Computed values

According to r²SCAN+rVV10, a vacuum-separated HfO2 (101) slab containing 8 cation planes and constructed from the non-centrosymmetric orthorhombic structure (space group Pca2_1) (c-axis polarization, NH-for-O substitution on both sides of the slab (3 per side, cell area 36 Å²)) (remark: not checked against measurements; includes the effect of the field from its faces' net charge; it may have no barrier to the lower form; only metastable) has an E_rel with respect to the lowest minimum located for this film of 51 meV per cation.